Calculated properties

amorphous InGaZnO4 of low density (4.75 g/cm³), O atom (bonded to 1 In, 1 Ga and 1 Zn; 3.23 Å from the defect) at interstitial H (charge -1; as H on metal; nearest metals In at 1.8 Å, Ga at 3.0 Å, Ga at 3.0 Å, In at 3.0 Å and Zn at 3.1 Å) | HSE06 on r²SCAN geometries (remark: such values missed their lab check; a learned potential made the glass; usually not the lowest form at this charge) | C_Q (e²qQ/h) of ¹⁷O 5.47 MHz